DFT results

| formula | symmetry | case | method | remark | result |
|---|---|---|---|---|---|
| PZT 50/50 (Pb$_{2}$ZrTiO$_{6}$) | R3m | P atom occupying a Zr lattice site (P$_{Zr}$) | DD-RSH-CAM | this charge state isn't settled | shortest P–O bond length, q = +1 1.53 Å; phosphorus displacement from the lattice site in the +1 charge state 0.59 Å; shortest P–O bond length, q = 0 1.52 Å; phosphorus displacement from the lattice site in the 0 charge state 0.59 Å; shortest P–O bond length, q = -1 1.60 Å; phosphorus displacement from the lattice site in the -1 charge state 0.46 Å |
| cubic scandia | - | P atom occupying a Sc lattice site (P$_{Sc}$), on the 8a site with 6 O neighbours at a mean 2.12 Å | hybrid DFT (HSE06) | - | shortest P–O bond length, q = +2 1.76 Å; phosphorus displacement from the lattice site in the +2 charge state 0.00 Å; shortest P–O bond length, q = 0 1.67 Å; phosphorus displacement from the lattice site in the 0 charge state 0.46 Å |
| B-Nb2O5 | C2/c | P on Nb's site | DFT (r2SCAN) | - | shortest P–O bond length, q = -2 1.59 Å; phosphorus displacement from the lattice site in the -2 charge state 0.45 Å |
| HZO (HfZrO$_{4}$) | Cmmm | P atom occupying a Hf lattice site (P$_{Hf}$) | DFT (r2SCAN) | - | shortest P–O bond length, q = +1 1.57 Å; phosphorus displacement from the lattice site in the +1 charge state 0.66 Å; shortest P–O bond length, q = -1 1.68 Å; phosphorus displacement from the lattice site in the -1 charge state 0.54 Å |
| rutile stannic oxide | P4$_{2}$/mnm | P in an interstitial position (P$_{i}$) | hybrid DFT (HSE06) | - | shortest P–O bond length, q = +5 1.52 Å; shortest P–O bond length, q = +3 1.58 Å |
| ZrO2 | P42/nmc | interstitial P | DD-RSH-CAM | this charge state isn't settled | shortest P–O bond length, q = +5 1.53 Å; shortest P–O bond length, q = +3 1.55 Å; shortest P–O bond length, q = -1 1.71 Å; shortest P–Zr bond length, q = -3 2.45 Å |
| tetragonal perovskite BTO | - | P atom occupying a Ti lattice site (P$_{Ti}$) | DFT (r2SCAN) | the perfect host is probably unstable at 0 K | shortest P–O bond length, q = +1 1.54 Å; phosphorus displacement from the lattice site in the +1 charge state 0.52 Å |
| ZnInGaO4 | R3m | P on Zn's site | hybrid DFT (HSE06) | this charge state isn't settled | shortest P–O bond length, q = +3 1.55 Å; phosphorus displacement from the lattice site in the +3 charge state 0.18 Å |
| rock salt magnesia | - | P atom occupying a Mg lattice site (P$_{Mg}$) | DFT (r2SCAN) | - | shortest P–O bond length, q = +3 1.76 Å; phosphorus displacement from the lattice site in the +3 charge state 0.00 Å; shortest P–O bond length, q = +1 1.73 Å; phosphorus displacement from the lattice site in the +1 charge state 0.35 Å |
| sinoite (disilicon dinitride oxide) | - | P atom occupying a Si lattice site (P$_{Si}$) | DFT (r2SCAN) | - | shortest P–O bond length, q = -1 1.60 Å; phosphorus displacement from the lattice site in the -1 charge state 1.18 Å |
| alpha-aluminum oxide | R$\bar{3}$c | P atom occupying an O lattice site (P$_{O}$) | hybrid DFT (HSE06) | - | shortest P–O bond length, q = +7 1.51 Å; phosphorus displacement from the lattice site in the +7 charge state 2.15 Å; shortest P–O bond length, q = +5 1.53 Å; phosphorus displacement from the lattice site in the +5 charge state 1.29 Å; shortest P–O bond length, q = +4 1.60 Å; phosphorus displacement from the lattice site in the +4 charge state 1.27 Å |
| wurtzite BeO | P63mc | interstitial P | DD-RSH-CAM | this charge state isn't settled | shortest P–O bond length, q = +5 1.52 Å; shortest P–O bond length, q = +1 1.64 Å; shortest P–O bond length, q = 0 1.57 Å; shortest P–O bond length, q = -1 1.61 Å |